MgNiGe2O6 in R3; HSE06; calculated direct band gap: 4.97 eV; calculated Eg^SOC: 4.85 eV